Simulation summary

amorphous SiO2 with 4.1 F per nm², etch step (*O)2SiF2 + H2O(g) → (*O)SiF2(OH) + *OH (H2O breaking the Si-O back bond; once the site has reacted with 1 HF), at the Si that starts bonded to F at 1.56, F at 1.57, O at 1.60 and O at 1.60 Å, whose 1.60 Å bond breaks, 1.45 nm² cell
functional: HSE06-D3(BJ)//r2SCAN+rVV10 with a ωB97M-V cluster correction
remark: not checked against measurements; one patch of a glass that a learned potential made; one site of one small amorphous model; the surface is metastable, as it has a lower form
E_ads of the reactant (negative if bound): -0.43 eV
product energy minus the sum of the isolated reactant energies: -0.36 eV